First-principles data

BrCdCl5Fr2Mn (space group Cm) by r²SCAN+rVV10 → volume 30.1 Å³ per atom
Ca4AgZn (space group P4/mmm) by SG4 → volume 29.7 Å³ per atom
As2BrCClSr2 (space group Cm) by HSE → volume 29.9 Å³ per atom
zirconium hafnium niobium nitride (ZrHfNbN3) (space group P3m1) by HSE → volume 11.3 Å³ per atom
AsIn5N2P2 (space group R3m) by HSE → volume 21.8 Å³ per atom
HfMoNi6 (space group P-6m2) by HSE → volume 12.0 Å³ per atom
VSnS2Se2 (space group P-3m1), +1% biaxial strain in the (0001) plane by r²SCAN+D3(BJ) → volume 22.1 Å³ per atom
K2Ag2ThS4 (space group C2/m) by GGA-PBEsol → volume 24.3 Å³ per atom
Sb2Sc3Se (space group Immm), [100] axis strained uniaxially by -3.6% by HSE → volume 23.2 Å³ per atom
Cu2In2S2Se3Zn (space group Cm) by HSE → volume 23.2 Å³ per atom
chromium diphosphide (space group P63/mmc) by SOGGA11 → volume 14.7 Å³ per atom
beryllium zinc telluride (BeZn2Te3) (space group P3m1) by r²SCAN0 → volume 26.4 Å³ per atom
O4Si3 (space group Pbam) by GGA-PBEsol → volume 10.0 Å³ per atom
Ta3Ru intermetallic (space group Immm) by PET-OMat-S (machine-learned potential) → volume 17.0 Å³ per atom
AlBaInSe2Te2 (space group Ama2) by GGA-PBEsol → volume 32.6 Å³ per atom
yttrium oxide (Y4O) (space group Pm-3m) by GGA-PBEsol → volume 23.2 Å³ per atom